{"formula": "the reaction SiBrI3* → SiI3* + Br* on Si-terminated NbSi2(10-12)", "xc": "harmonic transition-state theory on rev-vdW-DF2", "remark": "this method missed its lab check on barriers; the path may rise further; it probably has a faster way to split; only an estimate, as no saddle converged; further bonds break past the saddle", "log10 of the forward rate constant in s⁻¹ at 200 °C": 10.1, "log10 of the forward rate constant in s⁻¹ at 300 °C": 10.4, "log10 of the forward rate constant in s⁻¹ at 400 °C": 10.7, "log10 kb (s⁻¹ per site, unit coverages) at 300 °C": -3.0, "log10 of the probability of reaction per surface impingement from the gas at 300 °C": -0.1}
{"formula": "InGaZnO4", "sg": "P2/m", "case": "interstitial F, with its cations ordered, net spin 2 μB at charge +1 and 1 μB at charge 0, in a metastable form at charge 0", "xc": "HISS", "remark": "the same atoms are lower as another defect; such values missed their lab check", "effective phonon energy ħΩ in charge state +1, along the +1/0 configuration coordinate [meV]": 24, "E(q = 0, Req of q = +1) − E(q = 0, Req of q = 0) [eV]": 1.52, "HR factor, q = 0, starting at the q = +1 geometry": 57, "effective phonon energy ħΩ in charge state 0, along the +1/0 configuration coordinate [meV]": 24, "PL FWHM (0 K, electron capture, initial charge +1) [eV]": 0.47}
{"formula": "gas-phase dissociation SiI(OMe) → Si(OMe) + I", "xc": "r2SCAN-D4//ωB97X-D3(BJ)", "remark": "not checked against measurements", "bond dissociation energy at 0 K [eV]": 3.17}
{"formula": "isolated Mo atom on substrate-free 1T-HfSe₂ single layer with a cross-layer Se vacancy pair on nearest-neighbour top and bottom sites", "xc": "r2SCAN+rVV10", "remark": "not checked against measurements; may not be converged; the empty opening is metastable", "barrier to cross the sheet from its landing position [eV]": 0.96}
{"formula": "layered La-doped Pca2₁ ZrO₂, La on 12.5% of cation sites filling adjacent cation planes ⊥ b in turn, with compensating vacancies on 3.12% of O sites", "case": "stress-free Zr₂₈La₄O₆₂ supercell, uniform polarization switching through the Pbcm phase, oxygen passing through the cation planes", "xc": "GGA-PBEsol", "remark": "the same calculation in r2SCAN+rVV10 missed its lab check; includes an atom's hop to another site; real films switch at far lower fields", "forward-switching intrinsic Ec, from the steepest gradient of the energy–polarization path [MV/cm]": 16.4, "intrinsic coercive field from max. dE/dP along the path, backward switching [MV/cm]": 14.7}
{"formula": "Al(N(CH3)2)2(CH3) adsorbed on Al-terminated γ-TiAl(110)", "xc": "r2SCAN+rVV10//rev-vdW-DF2", "remark": "the same calculation in rev-vdW-DF2 missed its lab check; the slab's lower magnetic state isn't used", "surface binding energy of the adsorbate, Eb (negative if bound) [eV]": -2.87, "ΔE_form (ref. Al(s), CH₄(g), NH₃(g), H₂(g)) [eV]": 1.60}
{"formula": "clean (111) surface of copper", "case": "reaction RuCp2 → C10H9Ru* + H* (by C-H scission; RuCp2 = bis(cyclopentadienyl)ruthenium) at a full inhibitor layer of ethanol (bound by EtOH → C2H5O* + ½ H2; 4.7 per nm²), 10 Pa gas pressure, 1.48 nm² cell", "xc": "transition-state theory on rev-vdW-DF2//r2SCAN+rVV10", "remark": "not checked against measurements; an unconfirmed saddle; assumes that the H is carried off; the inhibitors move aside, over an unknown barrier; with estimated vibrations", "base-10 logarithm of the per-site net rate in s⁻¹ at 150 °C, assuming no competing reactions": -15.2, "base-10 logarithm of the per-site net rate in s⁻¹ at 250 °C, assuming no competing reactions": -12.2, "base-10 logarithm of the per-site net rate in s⁻¹ at 350 °C, assuming no competing reactions": -10.2}
{"formula": "clean (0001) surface of ruthenium", "case": "reaction Hf(NEtMe)4 → C12H31HfN4* + H* (by C-H scission; Hf(NEtMe)4 = tetrakis(ethylmethylamido)hafnium) at a full inhibitor layer of pyridine (bound by pyridine → pyridine*; 2.5 per nm²), less one molecule per cell,, 10 Pa gas pressure, 1.57 nm² cell", "xc": "transition-state theory on optB88-vdW//r2SCAN+rVV10", "remark": "not checked against measurements; assumes that the H is carried off; with estimated vibrations", "base-10 logarithm of the per-site net rate in s⁻¹ at 150 °C, assuming no competing reactions": 0.4, "base-10 logarithm of the per-site net rate in s⁻¹ at 250 °C, assuming no competing reactions": -0.9, "base-10 logarithm of the per-site net rate in s⁻¹ at 350 °C, assuming no competing reactions": -1.8}
{"formula": "a free-standing (100) film of 6 cation layers cut from monoclinic (P21/c) Hf0.5Zr0.5O2", "case": "Hf and Zr in alternate planes, with 2 NH3 taken up on each face per 27 Å² cell", "xc": "one-shot HSE06 on r2SCAN+rVV10 orbitals and geometries", "remark": "not checked against measurements; sensitive to the arrangement of H", "ionisation potential shift relative to the clean slab (measured from the bulk valence band maximum, averaged over the two faces) [eV]": -3.37}
{"formula": "amorphous InGaZnO_x (In/Ga/Zn molar ratio 2/1/2)", "case": "O atom (bonded to 3 In and 1 Zn at 2.01 to 2.20 Å), sample 2, generated by quenching, no defect introduced", "xc": "r2SCAN with semicore states", "remark": "such values missed their lab check; a learned potential made the glass", "¹⁷O QCC (C_Q) [MHz]": 0.78}
{"formula": "gaseous TaCl2(OEt)", "case": "name: dichloro(ethoxo)tantalum", "xc": "binary-encounter-Bethe (BEB) theory on Hartree-Fock orbitals with an ωB97M-V threshold", "remark": "not checked against measurements; Hartree-Fock's electronic state may differ from DFT's; spin-contaminated", "total EI cross section (50 eV) [Å²]": 16.6, "total EI cross section (70 eV) [Å²]": 17.5, "total EI cross section (100 eV) [Å²]": 17.0, "total EI cross section (200 eV) [Å²]": 13.5, "total EI cross section (500 eV) [Å²]": 7.91, "total EI cross section (1000 eV) [Å²]": 4.79}
{"formula": "aqueous-phase scission of the zirconium–oxygen bond in ZrF₃-OZr(OH)₃ (a molecular model for ZrO₂) by H₂O₂ (whose oxygen–oxygen bond stays intact)", "case": "microsolvated by 3 extra waters, 1 mol/L etchant, metal binds the entering ligand first", "xc": "PBE0-D3(BJ)/SMD//B3LYP-D4", "remark": "this method missed its lab check; the change with temperature is unreliable; the metal has fewer neighbors than in many solids, so may react far more easily than its film; the metal may hold too few waters; ωB97M-V's barriers on metals are below measured ones; forms with a further bridge, which can be much lower, were left out", "lg(k/s⁻¹) per bond from Eyring theory at 80 °C and c(etchant) = 1 mol/L": 7.1}
{"formula": "a-Si₃N₄ with 4.3 NH₂/nm² and 4.3 NH/nm²", "case": "reaction [C2H2O2]H* + RuO4 → [C2H2O2]ORuO2(OH)* at a full inhibitor layer of acetic acid (bound by AcOH + NH2* → C2H3O2* + NH3; 4.3 per nm²), less one molecule per cell,, in-plane cell area 1.16 nm²", "xc": "rev-vdW-DF2//r2SCAN+rVV10", "remark": "not checked against measurements; its edge-sharing tetrahedra may be unusually reactive; one patch of a glass that a learned potential made; the slab has a lower form", "saddle-point energy relative to the isolated reactants [eV]": 0.77, "ETS − EIS, with the adsorbed state as initial state (IS) [eV]": 1.33, "E(adsorbed products) − E(separated reactants) [eV]": -0.64}
{"formula": "antipolar orthorhombic (Pbca) Hf0.5Zr0.5O2 with Sn on 6.25% of the cation sites", "case": "stress-free, one quasi-random Hf15Zr15Sn2O64 cell", "xc": "DFT-LDA", "remark": "not checked against measurements", "pseudocubic short-axis length [Å]": 4.968, "intermediate pseudocubic lattice parameter [Å]": 5.017, "longest edge of the pseudocubic cell [Å]": 5.192}
{"formula": "Fe(acac)3 adsorbed on α-cristobalite SiO2(101) with 4.9 single silanols per nm²", "case": "adsorbed as the whole molecule, 0.61 per square nanometre", "xc": "RPBE-D3//r2SCAN+rVV10", "remark": "the same calculation in r2SCAN+rVV10 missed its lab check", "adsorption energy, negative when adsorption is favourable [eV]": -1.37}
{"formula": "isolated Ni adatom on a 1T-HfS₂ monolayer", "xc": "r2SCAN+rVV10", "remark": "this method missed its lab check on metal adatoms", "adatom adsorption energy E_ads (gas-phase atom as zero, negative if bound) [eV]": -4.221}